DFT results

crystal & case & theory & remark & stable charge across the gap of Ge [e] \\
\hline
an O vacancy near the interface of GeO2 on Ge(111) & 0.6 Å into the amorphous GeO2 from interface 1, at a site bonded to 2 Ge & r2SCAN & one site in one model; shallow levels aren't counted & 0.00 \\
regular Ge–Si bond in the interfacial region of SiO$_{2}$ on Ge(001) & 0.2 Å from interface 2 in a-SiO$_{2}$, coordinated by 2 Ge, 1 O and 1 Si & HISS & one site in one model; shallow levels aren't counted; a lower state of another sort isn't counted & 0.00 \\